Calculated properties

- tetragonal ZrO2, native Zr interstitial (Zr_i): HSE06 hybrid DFT (remark: further charges may be stable) (0/+1) thermodynamic transition level above the valence band edge 4.28 eV, (0/+1) thermodynamic transition level below the conduction band edge 1.44 eV
- Sr2MgMoO6 (I4/m), Mg on Mo's site: HSE06 hybrid DFT (−3/−1) thermodynamic transition level above the valence band edge 1.76 eV, (−3/−1) thermodynamic transition level below the conduction band edge 1.79 eV, (−4/−3) thermodynamic transition level above the valence band edge 1.98 eV, (−4/−3) thermodynamic transition level below the conduction band edge 1.56 eV
- Ba4Bi2O (#107), vacant O site (VO): r²SCAN+rVV10 with HSE06 band edges (remark: further charges may be stable) (+1/+2) thermodynamic transition level above the valence band edge 0.04 eV, (+1/+2) thermodynamic transition level below the conduction band edge 1.03 eV
- Bi3InMo2O12 (C2/c), Bi on In's site: r²SCAN with HSE06 band edges (remark: further charges may be stable) (0/+2) thermodynamic transition level above the valence band edge 1.38 eV, (0/+2) thermodynamic transition level below the conduction band edge 2.58 eV
- ordered Ga0.75Al0.25N (#8), Ga-site Si (SiGa), 2a site at (0, 0, 0): HSE06 hybrid DFT (remark: further charges may be stable) (0/+1) thermodynamic transition level above the valence band edge 3.69 eV, (0/+1) thermodynamic transition level below the conduction band edge 0.04 eV
- AlN, native N interstitial (N_i): PBE0 (+2/+3) thermodynamic transition level above the valence band edge 0.47 eV, (+1/+2) thermodynamic transition level above the valence band edge 0.89 eV, (0/+1) thermodynamic transition level above the valence band edge 2.60 eV, (−1/0) thermodynamic transition level above the valence band edge 3.09 eV, (−3/−1) thermodynamic transition level above the valence band edge 5.40 eV
- HfO2 (#29), Ta-Zr pair (TaHf–ZrHf): PBE0 (0/+1) thermodynamic transition level above the valence band edge 5.06 eV, (−1/0) thermodynamic transition level above the valence band edge 5.55 eV, (−3/−1) thermodynamic transition level above the valence band edge 5.67 eV
- Zn2WO4 (#15), Zn-on-W antisite defect (ZnW): r²SCAN with HSE06 band edges (remark: further charges may be stable) (−2/0) thermodynamic transition level above the valence band edge 1.21 eV, (−2/0) thermodynamic transition level below the conduction band edge 0.66 eV